Calculations on Zn4S2TeSe (space group P-4m2) (1 + 1 superlattice) with GLLB-SC yield an effective mass of electrons of 0.15 m_0.
Calculations on a two-dimensional structure of PtSSe (2L, parallel, top-layer Se over bottom-layer Pt) with PBE+D3(BJ) yield a lattice constant a of 3.620 Å, an average nearest-neighbor distance of 2.442 Å, a thickness d from the bottommost to the topmost atom of 8.040 Å and a centre-to-centre interlayer spacing of 5.469 Å.
Calculations on cubic perovskite lanthanum scandate (space group Pm-3m) with DFT (PBE) yield a directionally averaged hole effective mass (harmonic mean) of 0.739 m_0.
With PET-MAD-S 1.6 (machine-learned potential), we obtain for AlGaNP (space group Pm) (1 + 1 superlattice) a polycrystalline shear modulus in the Voigt-Reuss-Hill approximation of 64.83 GPa, a Hill-averaged Young's modulus of 163.8 GPa, a Poisson's ratio (Hill) of 0.263, a calculated Vickers hardness (empirical relation) of 9.790 GPa, a vL (polycrystal) of 7.218 km/s and an isotropic aggregate VS of 4.094 km/s.